First-principles data

[r²SCAN] KBH4 (space group P42/nmc): splitting of the top two valence bands = 0.00 eV
[r²SCAN] BiZrTaO6 (space group P-31c, trigonal): splitting of the top two valence bands = 1.14 eV